Computed values

At the HSE06 hybrid DFT level, InAlS2 in C2/c shows an ε_∞ of 8.36, a refractive index n of 2.89, a birefringence of 1.037, a sub-gap reflectivity R of 0.236 and an electronic dipole polarizability of 16.1 Å³ per formula unit.
At the r²SCAN and r²SCAN+rVV10 level, BaSrSn2Se4 in P2/m (remark: has imaginary modes) shows an ε_∞ of 8.42, a refractive index n of 2.90, a birefringence of 0.254, a sub-gap reflectivity R of 0.238, an electronic dipole polarizability of 41.3 Å³ per formula unit and an ω_LO,max of 183 cm⁻¹.